According to HSE06-D3(BJ) on r²SCAN+rVV10 geometries, a parallel bilayer of InSe midway between AbbA BccB and AbbA CaaC stacking (under a vertical pressure of 8 GPa, sites lettered from the bottom, anions in capitals) (remark: not checked against measurements; sensitive to the layer spacing, which this method didn't relax) has an energy (enthalpy) relative to AbbA BccB stacking of 126.86 meV per unit cell.